DFT results

* low-cristobalite SiO₂(101) surface with 4.9 F per 100 Å², etch step (*O)3SiF + Cl(g) → (*O)2SiClF + *O• (Cl• breaking the Si-O back bond, from the Si side), lateral cell size: 1.63 nm²: r²SCAN+rVV10 Si-Cl distance at the transition state (a bond that the reaction forms) 2.08 Å, Si-O distance at the transition state (a bond that the reaction breaks) 2.10 Å
* Si(100)-(2×1), with one Cl on each dimer atom, etch step (*Si)2(*SiCl)SiCl + HCl(g) → (*Si)2SiCl2 + *SiHCl (HCl breaking the Si-Si dimer bond; doped with P; P in place of a subsurface Si, two bonds from the site), 1.18 nm² cell: r²SCAN+rVV10 (remark: a state is metallic, and so sensitive to the k-mesh) Si-Cl distance at the transition state (a bond that the reaction forms) 3.09 Å, Si-H distance at the transition state (a bond that the reaction forms) 1.74 Å, Cl-H distance at the transition state (a bond that the reaction breaks) 1.81 Å, Si-Si distance at the transition state (a bond that the reaction breaks) 2.93 Å, lower bound on the transition state's imaginary frequency 695 cm-1
* Si0.5Ge0.5(100)-(2×1), with one Cl on each dimer atom, etch step (*Ge)(*Si)SiCl2 + HCl(g) → (*Ge)SiCl3 + *SiH (HCl breaking the Si-Si back bond; once the site has reacted with 1 Cl2), 1.22 nm² cell: r²SCAN+rVV10 (remark: includes the strain of a crowded layer; one random arrangement of the alloy) Si-Cl distance at the transition state (a bond that the reaction forms) 2.42 Å, Si-H distance at the transition state (a bond that the reaction forms) 2.15 Å, Cl-H distance at the transition state (a bond that the reaction breaks) 1.36 Å, Si-Si distance at the transition state (a bond that the reaction breaks) 3.17 Å, lower bound on the transition state's imaginary frequency 357 cm-1